non-polar orthorhombic (Pbcn) HfO2 with Ca on 3.12% of the cation sites, compensating vacancies on 1.56% of the O sites and uncompensated vacancies on 1.56% of the O sites, stress-free, one quasi-random Hf31CaO62 cell / r²SCAN+rVV10 / effective coordination number of Ca 5.0 / average first-shell bond length of Ca 2.274 angstrom / effective coordination number of Hf 5.7 / average first-shell bond length of Hf 2.076 angstrom / effective coordination number of O 2.9 / average first-shell bond length of O 2.079 angstrom
orthorhombic antipolar ZrO₂ (space group No. 61, Pbca) containing calcium on 3.12% of its cation sites and charge-balancing oxygen vacancies on 1.56% of its O sites, clamped to the polar phase's (001) plane at -2% biaxial strain, in its own lowest orientation, one quasi-random Zr31CaO63 cell / r²SCAN+rVV10 / effective coordination number of Ca 6.0 / average first-shell bond length of Ca 2.307 angstrom / effective coordination number of Zr 6.7 / average first-shell bond length of Zr 2.145 angstrom / effective coordination number of O 3.4 / average first-shell bond length of O 2.145 angstrom
periodic (111) heterostructure of alternating SrTiO₃ and CaTiO₃ perovskite layers, 3 and 1 cation planes in turn, stress-free, space group P1 / r²SCAN+rVV10 (remark: not checked against measurements) / effective coordination number of Ca 8.8 / Δr_max(Ca) from the ideal site 0.16 angstrom / average bond length dav of Ti 1.946 angstrom / shortest bond distance involving titanium 1.893 angstrom / effective coordination number of Ti 5.9 / Δr_max(Ti) from the ideal site 0.12 angstrom
periodic (111) heterostructure of alternating SrTiO₃ and CaZrO₃ perovskite layers, 2 and 2 cation planes in turn, stress-free, space group R3 / r²SCAN+rVV10 (remark: not checked against measurements) / effective coordination number of Ca 5.9 / Δr_max(Ca) from the ideal site 0.52 angstrom / average bond length dav of Ti 1.951 angstrom / shortest bond distance involving titanium 1.866 angstrom / effective coordination number of Ti 5.5 / Δr_max(Ti) from the ideal site 0.17 angstrom